| Crystal | Case | Functional | Remark | Result |
|---|---|---|---|---|
| non-crystalline In–Ga–Zn oxide with [In]:[Ga]:[Zn] = 3:1:1 | metal with a share of the trapped electrons at an O vacancy holding one H (charge -1; with two electrons trapped on metals) | HSE06 on r2SCAN geometries | such values missed their lab check; a learned potential made the glass; most sites may ionize in a larger cell; some sites aren't minima in HSE06; some sites include a lasting rearrangement of the glass; most sites are probably less stable than at charge +1 | mean abs(C_Q) of ⁷¹Ga for 14 sites with Ga as that atom 19.4 MHz; ⁷¹Ga nuclear quadrupole coupling constant C_Q (smallest absolute value, 14 sites with Ga in that position) 10.3 MHz; maximum absolute ⁷¹Ga quadrupolar coupling constant C_Q among 14 sites where that atom is Ga 36.6 MHz; 1σ variability of the ⁷¹Ga QCC magnitude (C_Q) among 14 Ga sites 7.2 MHz |
| non-crystalline In–Ga–Zn oxide with [In]:[Ga]:[Zn] = 1:4:1 | metal atom (of those within 4 Å) whose 1s level changes most at an O vacancy (charge +2) | LAK on r2SCAN geometries | such values missed their lab check; a learned potential made the glass; most sites include a lasting rearrangement of the glass | maximum absolute ⁷¹Ga quadrupolar coupling constant C_Q among 21 sites where that atom is Ga 62.4 MHz; 1σ variability of the ⁷¹Ga QCC magnitude (C_Q) among 21 Ga sites 14.2 MHz; average magnitude of ⁷¹Ga C_Q in GaO_4 environments (16 sites) 24.6 MHz; average magnitude of ⁷¹Ga C_Q in GaO_5 environments (4 sites) 15.9 MHz |
| amorphous In-Ga-Zn oxide (In:Ga:Zn = 3:2:1) | metal atom (of those within 4 Å) whose 1s level changes most at interstitial H (charge +1) | r2SCAN | such values missed their lab check; a learned potential made the glass; some sites include a lasting rearrangement of the glass | maximum absolute ⁷¹Ga quadrupolar coupling constant C_Q among 16 sites where that atom is Ga 28.8 MHz; 1σ variability of the ⁷¹Ga QCC magnitude (C_Q) among 16 Ga sites 5.2 MHz; average magnitude of ⁷¹Ga C_Q in GaO_4 environments (12 sites) 19.7 MHz; average magnitude of ⁷¹Ga C_Q in GaO_5 environments (4 sites) 17.9 MHz |
| In-Ga-O in the amorphous phase (In:Ga at. ratio 2:1) | nearest metal to an H on metal at an O vacancy holding one H (charge -1; with two electrons trapped on metals) | LAK on r2SCAN geometries | such values missed their lab check; a learned potential made the glass; most sites may ionize in a larger cell; some sites aren't minima in HSE06; some sites include a lasting rearrangement of the glass; most sites are probably less stable than at charge +1 | mean abs(C_Q) of ⁷¹Ga for 15 sites with Ga as that atom 15.7 MHz; ⁷¹Ga nuclear quadrupole coupling constant C_Q (smallest absolute value, 15 sites with Ga in that position) 7.9 MHz; maximum absolute ⁷¹Ga quadrupolar coupling constant C_Q among 15 sites where that atom is Ga 34.7 MHz; 1σ variability of the ⁷¹Ga QCC magnitude (C_Q) among 15 Ga sites 9.0 MHz; site-averaged size of the nuclear quadrupole coupling constant C_Q of ⁷¹Ga over 5 sites with 3 O and 1 H neighbors 17.8 MHz; site-averaged size of the nuclear quadrupole coupling constant C_Q of ⁷¹Ga over 8 sites with 4 O and 1 H neighbors 16.2 MHz |
| amorphous phase of InGaZnO4 (3 K/ps quench) | nearest metal to an H on metal at interstitial H (charge -1) | r2SCAN | such values missed their lab check; a learned potential made the glass; some sites include a lasting rearrangement of the glass; most sites probably have a lower form | mean abs(C_Q) of ⁷¹Ga for 7 sites with Ga as that atom 14.1 MHz; ⁷¹Ga nuclear quadrupole coupling constant C_Q (smallest absolute value, 7 sites with Ga in that position) 7.1 MHz; maximum absolute ⁷¹Ga quadrupolar coupling constant C_Q among 7 sites where that atom is Ga 26.9 MHz; 1σ variability of the ⁷¹Ga QCC magnitude (C_Q) among 7 Ga sites 7.2 MHz |
| In-Ga-O in the amorphous phase (In:Ga at. ratio 1:2) | nearest metal to an H on metal at interstitial H (charge -1) | HSE06 on r2SCAN geometries | such values missed their lab check; a learned potential made the glass; some sites include a lasting rearrangement of the glass; most sites probably have a lower form | mean abs(C_Q) of ⁷¹Ga for 22 sites with Ga as that atom 21.1 MHz; ⁷¹Ga nuclear quadrupole coupling constant C_Q (smallest absolute value, 22 sites with Ga in that position) 10.3 MHz; maximum absolute ⁷¹Ga quadrupolar coupling constant C_Q among 22 sites where that atom is Ga 36.3 MHz; 1σ variability of the ⁷¹Ga QCC magnitude (C_Q) among 22 Ga sites 8.2 MHz; site-averaged size of the nuclear quadrupole coupling constant C_Q of ⁷¹Ga over 8 sites with 3 O and 1 H neighbors 25.6 MHz; site-averaged size of the nuclear quadrupole coupling constant C_Q of ⁷¹Ga over 12 sites with 4 O and 1 H neighbors 16.5 MHz |
| non-crystalline In–Ga–Zn oxide with [In]:[Ga]:[Zn] = 1:3:6 | metal with a share of the trapped electrons at an O vacancy (charge 0) | r2SCAN | such values missed their lab check; a learned potential made the glass; some sites may ionize in a larger cell; some sites include a lasting rearrangement of the glass | maximum absolute ⁷¹Ga quadrupolar coupling constant C_Q among 31 sites where that atom is Ga 55.9 MHz; 1σ variability of the ⁷¹Ga QCC magnitude (C_Q) among 31 Ga sites 9.3 MHz |
| Ga-Zn-O in the amorphous phase (Ga:Zn at. ratio 1:5) | nearest metal to an H on metal at an O vacancy holding two H (charge +2) | r2SCAN | such values missed their lab check; a learned potential made the glass; some sites include a lasting rearrangement of the glass | mean abs(C_Q) of ⁷¹Ga for 4 sites with Ga as that atom 9.9 MHz; ⁷¹Ga nuclear quadrupole coupling constant C_Q (smallest absolute value, 4 sites with Ga in that position) 7.3 MHz; maximum absolute ⁷¹Ga quadrupolar coupling constant C_Q among 4 sites where that atom is Ga 13.5 MHz; 1σ variability of the ⁷¹Ga QCC magnitude (C_Q) among 4 Ga sites 2.9 MHz |